Calculated properties

Compound & Symmetry & Case & Method & Remark & Result \\
\hline
Ni$_{2}$LaGeSb & P4/nmm & - & r²SCAN & - & elastic constant C$_{44}$ 21.3 GPa \\
Zn$_{2}$AuCa$_{2}$ & C2/m & - & r²SCAN & - & EFG tensor eigenvalue V$_{zz}$ for Au 11.9 ×10²¹ V/m²; gold electric field gradient (EFG) asymmetry parameter 0.88; Au quadrupolar coupling magnitude 158 MHz; frequency of the uppermost Au NQR line 88.4 MHz \\
BiSeI (bismuth selenide iodide) & Pnma & - & HSE06 + SOC & - & S (undoped, 600 K) -404 μV K⁻¹ \\
TiVPt2 & P4/mmm & - & r²SCAN & - & Ti 3d contribution to N(E$_{F}$) in states per eV per Ti atom 0.73; V 3d contribution to N(E$_{F}$) in states per eV per V atom 1.11; Pt 5d contribution to N(E$_{F}$) in states per eV per Pt atom 0.19 \\
Ir$_{3}$MnZr$_{4}$ & I4/mmm & - & r²SCAN & - & Curie temperature 389 K; mean-field estimate of the ordering temperature 533 K; Curie–Weiss θ 533 K; spin wave stiffness D 403 meV Å²; exchange stiffness 3.5 pJ/m \\
AlWMn$_{2}$ & Fm$\bar{3}$m & - & r²SCAN & - & energy of the lowest-lying plasmon 18.17 eV \\
AlVO$_{4}$ (aluminium orthovanadate) & I$\bar{4}$ & Mo replacing vanadium, optimal growth conditions for forming the defect & r2SCAN with HSE06 band edges & further charges may be stable & formation energy E$_{f}$ of the defect with charge +1 for a Fermi level at the top of the valence band -1.83 eV; formation energy E$_{f}$ of the defect with charge 0 for a Fermi level at the top of the valence band 1.90 eV \\
PtIr$_{3}$V$_{2}$ & Cmmm & - & r²SCAN & - & Curie temperature 207 K \\